First-principles data

We ran r2SCAN with half a core hole on an O atom (neighbours In at 2.10 Å (which has 6 O), In at 2.24 Å (6 O), In at 2.31 Å (6 O), In at 2.31 Å (6 O)) in a-In2O3 (defect-free, melt-quenched sample 5, broadened by 1 eV, energy scale aligned to the experimental peak of ZnO) (remark: not checked against measurements; a learned potential made the glass) and found that its O K-edge absorption cross section at the 1st of 2 peaks is 1.25 Mb and its X-ray absorption cross-section σ at the 2nd of 2 O K-edge peaks is 0.89 Mb.
When an O atom (neighbours Ga at 1.82 Å (which has 4 O), In at 2.11 Å (6 O), In at 2.22 Å (6 O)) in amorphous In-Ga-Zn-O (In:Ga:Zn = 3:2:1) (defect-free, melt-quenched sample 7, broadened by 1 eV, energy scale aligned to the experimental peak of ZnO) is calculated with r2SCAN with half a core hole (remark: not checked against measurements; a learned potential made the glass), the O K-edge absorption cross section at the 1st of 3 peaks is 1.02 Mb, the X-ray absorption cross-section σ at the 2nd of 3 O K-edge peaks is 0.89 Mb and the σ_abs at the 3rd of 3 O K-edge peaks is 0.48 Mb.
We ran r2SCAN with a full core hole on an O atom (neighbours Ga at 1.91 Å (which has 4 O), Zn at 1.96 Å (4 O), Zn at 2.04 Å (4 O), Zn at 2.07 Å (4 O); 2.21 Å from the defect) at an O vacancy (charge +2; the missing O was bonded to 2 Ga and 2 Zn; nearest metals Ga at 2.1 Å, Zn at 2.2 Å, Zn at 2.4 Å, Ga at 2.4 Å and Zn at 3.2 Å) in amorphous In-Ga-Zn-O (In:Ga:Zn = 2:1:3) (spectrum broadened by 1 eV, photon energies calibrated using the experimental ZnO peak) (remark: not checked against measurements; a learned potential made the glass) and found that its O K-edge absorption cross section at the 1st of 3 peaks is 1.11 Mb, its X-ray absorption cross-section σ at the 2nd of 3 O K-edge peaks is 0.67 Mb and its σ_abs at the 3rd of 3 O K-edge peaks is 0.57 Mb.
We ran r2SCAN with half a core hole on an O atom (neighbours In at 2.11 Å (which has 5 O), In at 2.13 Å (5 O), In at 2.32 Å (5 O), In at 2.33 Å (6 O)) in non-crystalline In-Zn oxide of metal composition In:Zn = 2:1 (defect-free, melt-quenched sample 3, broadened by 1 eV, energy scale aligned to the experimental peak of ZnO) (remark: not checked against measurements; a learned potential made the glass) and found that its O K-edge absorption cross section at the 1st of 3 peaks is 1.35 Mb, its X-ray absorption cross-section σ at the 2nd of 3 O K-edge peaks is 0.91 Mb and its σ_abs at the 3rd of 3 O K-edge peaks is 0.55 Mb.
We ran LAK with a full core hole on r2SCAN geometries on an O atom (neighbours In at 2.03 Å (which has 4 O), In at 2.23 Å (5 O), In at 2.30 Å (6 O), In at 2.32 Å (6 O)) in non-crystalline In-Zn oxide of metal composition In:Zn = 1:1 (defect-free, melt-quenched sample 6, broadened by 1 eV, energy scale aligned to the experimental peak of ZnO) (remark: not checked against measurements; a learned potential made the glass) and found that its O K-edge absorption cross section at the 1st of 4 peaks is 0.70 Mb, its X-ray absorption cross-section σ at the 2nd of 4 O K-edge peaks is 0.73 Mb, its σ_abs at the 3rd of 4 O K-edge peaks is 0.57 Mb and its σ_abs at the 4th of 4 O K-edge maxima is 0.36 Mb.
We ran r2SCAN with a full core hole on an O atom (neighbours Ga at 1.86 Å (which has 4 O), In at 2.05 Å (5 O), Ga at 2.23 Å (5 O)) in amorphous In-Ga-Zn-O (In:Ga:Zn = 2:3:1) (defect-free, melt-quenched sample 6, broadened by 1 eV, energy scale aligned to the experimental peak of ZnO) (remark: not checked against measurements; a learned potential made the glass) and found that its O K-edge absorption cross section at the 1st of 3 peaks is 1.07 Mb, its X-ray absorption cross-section σ at the 2nd of 3 O K-edge peaks is 0.85 Mb and its σ_abs at the 3rd of 3 O K-edge peaks is 0.37 Mb.
When an O atom (neighbours In at 2.14 Å (which has 5 O), In at 2.18 Å (6 O), In at 2.18 Å (6 O), In at 2.37 Å (6 O); 3.35 Å from the defect) at an O vacancy (charge +2; the missing O was bonded to 2 In and 1 Zn; nearest metals Zn at 2.1 Å, In at 2.5 Å, In at 2.5 Å, Zn at 2.6 Å and In at 3.4 Å) in amorphous In-Zn oxide (In:Zn = 5:1) (1 eV broadening, energy scale calibrated to ZnO's measured peak) is calculated with r2SCAN with a full core hole (remark: not checked against measurements; a learned potential made the glass), the O K-edge absorption cross section at the 1st of 3 peaks is 1.00 Mb, the X-ray absorption cross-section σ at the 2nd of 3 O K-edge peaks is 0.75 Mb and the σ_abs at the 3rd of 3 O K-edge peaks is 0.35 Mb.
We ran r2SCAN with half a core hole on an O atom (neighbours Ga at 1.88 Å (which has 5 O), Ga at 2.02 Å (6 O), In at 2.17 Å (6 O), In at 2.33 Å (6 O); 2.68 Å from the defect) at an O vacancy (charge +2; the missing O was bonded to 1 In and 2 Ga; nearest metals Ga at 2.1 Å, In at 2.1 Å, Ga at 2.2 Å, Ga at 2.6 Å and Ga at 3.4 Å) in non-crystalline In-Ga oxide of metal composition In:Ga = 1:2 (spectrum broadened by 1 eV, photon energies calibrated using the experimental ZnO peak) (remark: not checked against measurements; a learned potential made the glass; includes a lasting rearrangement of the glass) and found that its O K-edge absorption cross section at the 1st of 4 peaks is 1.15 Mb, its X-ray absorption cross-section σ at the 2nd of 4 O K-edge peaks is 0.80 Mb, its σ_abs at the 3rd of 4 O K-edge peaks is 0.76 Mb and its σ_abs at the 4th of 4 O K-edge maxima is 0.43 Mb.
When an O atom (of a hydroxyl; neighbours In at 2.18 Å (which has 6 O), Ga at 2.24 Å (6 O), In at 2.25 Å (6 O); H at 0.979 Å; 0.98 Å from the defect) at interstitial H (charge +1; as a hydroxyl; nearest metals Ga at 2.6 Å, In at 2.7 Å, In at 2.8 Å, In at 2.8 Å and Ga at 3.1 Å) in amorphous In-Ga oxide (In:Ga = 2:1) (1 eV broadening, energy scale calibrated to ZnO's measured peak) is calculated with r2SCAN with a full core hole (remark: not checked against measurements; a learned potential made the glass), the O K-edge absorption cross section at the 1st of 2 peaks is 1.48 Mb and the X-ray absorption cross-section σ at the 2nd of 2 O K-edge peaks is 0.81 Mb.
We ran r2SCAN with half a core hole on an O atom (neighbours Ga at 1.83 Å (which has 5 O), Ga at 1.84 Å (4 O), Zn at 2.11 Å (5 O)) in non-crystalline Ga-Zn oxide of metal composition Ga:Zn = 5:1 (defect-free, melt-quenched sample 3, broadened by 1 eV, energy scale aligned to the experimental peak of ZnO) (remark: not checked against measurements; a learned potential made the glass) and found that its absorption cross-section at the only O K-edge peak is 1.23 Mb.
We ran r2SCAN with a full core hole on an O atom (neighbours Ga at 1.85 Å (which has 4 O), Ga at 1.91 Å (4 O), Ga at 1.96 Å (4 O); 2.23 Å from the defect) at an O vacancy (charge +2; the missing O was bonded to 3 Ga; nearest metals Ga at 1.8 Å, Ga at 2.3 Å, Ga at 2.4 Å, Ga at 2.5 Å and In at 3.5 Å) in non-crystalline In-Ga oxide of metal composition In:Ga = 1:5 (spectrum broadened by 1 eV, photon energies calibrated using the experimental ZnO peak) (remark: not checked against measurements; a learned potential made the glass) and found that its O K-edge absorption cross section at the 1st of 2 peaks is 1.53 Mb and its X-ray absorption cross-section σ at the 2nd of 2 O K-edge peaks is 0.75 Mb.
When an O atom (neighbours Ga at 1.81 Å (which has 4 O), Zn at 1.91 Å (4 O), Zn at 1.94 Å (4 O)) in non-crystalline Ga-Zn oxide of metal composition Ga:Zn = 2:1 (defect-free, melt-quenched sample 1, broadened by 1 eV, energy scale aligned to the experimental peak of ZnO) is calculated with LAK with a full core hole on r2SCAN geometries (remark: not checked against measurements; a learned potential made the glass), the O K-edge absorption cross section at the 1st of 3 peaks is 1.02 Mb, the X-ray absorption cross-section σ at the 2nd of 3 O K-edge peaks is 0.91 Mb and the σ_abs at the 3rd of 3 O K-edge peaks is 0.38 Mb.